DFT results

With HISS, we obtain for Au3Li (P4/mmm, no. 123) a density of states within about 0.2 eV of the Fermi level of 0.198 states/eV per atom.
With vdW-DF3-opt1, we obtain for T′-phase lanthanum copper oxide ((001) in-plane biaxial strain of -1%) a density of states within about 0.2 eV of the Fermi level of 0.114 states/eV per atom, an energy relative to the unstrained cell of 3.225 meV/atom and a mean in-plane stress, positive in tension of -3.390 GPa.
Calculations on CsCdBi (P4/nmm, no. 129) (shear strain of +5.4% between the [100] and [001] directions) with PBEsol yield a density of states within about 0.2 eV of the Fermi level of 0.125 states/eV per atom, an energy relative to the unstrained cell of 1.648 meV/atom and a shear stress of 0.281 GPa.
With r2SCAN, we obtain for Zr2S2SeTe (P3m1, no. 156) ((0001) in-plane biaxial strain of +1.5%, no out-of-plane cell relaxation) a density of states within about 0.2 eV of the Fermi level of 0.224 states/eV per atom.